First-principles data

PBEsol predicts that ScYAl<sub>2</sub>O<sub>6</sub> (R32) (at 4.5 GPa) has a lattice constant a of 5.161 Å, a lattice constant c of 12.42 Å, a density of 4.936 g/cm³ and a mean distance to the nearest neighbour of 1.918 Å.
MACE-MPA-0 (machine-learned potential) predicts that Pb<sub>5</sub>S<sub>2</sub>SeTe<sub>2</sub> (R3m) has a lowest optical phonon at the zone centre (negative if imaginary) of 23.71 cm⁻¹.
PBE0@PBE predicts that KMgF<sub>3</sub> fluoroperovskite (+1.2% biaxial strain in the (001) plane) has a calculated smallest direct gap of 10.13 eV.
PW91 predicts that TlAlF<sub>4</sub> (I4/mcm) (-0.75% biaxial strain in the (110) plane) (remark: doubtful) has a hole mass (harmonic mean over directions) of 1.305 m_e.
PBE0 gives Al2PAs (P3m1) a calculated band gap of 3.1 eV.
LDA gives HfSn<sub>2</sub>GeO<sub>8</sub> (Cmm2) (+3% uniaxial strain along [100]) a lattice constant a of 6.775 Å, a lattice constant b of 6.627 Å, a lattice constant c of 6.151 Å, a density of 7.414 g/cm³, a mean distance to the nearest neighbour of 1.973 Å and a shortest distance from Ge to its first shell of neighbours of 1.893 Å.
r2SCAN predicts that TiNbN<sub>2</sub> (P4/mmm) (+0.8% biaxial strain in the (110) plane) has a strain normal to the (110) plane of -0.308 %.
PBE predicts that GeInSb<sub>3</sub>Te<sub>7</sub> (P3m1) has a density of states within about 0.4 eV of the Fermi level of 0.198 states/eV per atom.
optB86b-vdW predicts that a 2D form of HfSnSe<sub>4</sub> (+1% uniaxial strain along a shortest lattice vector) has a density of states within about 0.2 eV of the Fermi level of 0.210 states/eV per atom.
LDA predicts that a 2D form of HfZrSeS<sub>3</sub>O<sub>2</sub> (+2% biaxial strain in its plane) (remark: doubtful) has an electron affinity of 4.3 eV.
HSEsol gives a 2D form of MnBiSbTe<sub>4</sub> a largest spin moment on one atom of 4.462 μB.
r2SCAN gives IrPt<sub>7</sub>Si<sub>8</sub> (Pm) (+1.5% biaxial strain in the (100) plane) a lattice constant a of 5.500 Å, a lattice constant b of 7.305 Å, a lattice constant c of 6.061 Å, a density of 12.16 g/cm³, a mean distance to the nearest neighbour of 2.416 Å and a shortest distance from Pt to its first shell of neighbours of 2.407 Å.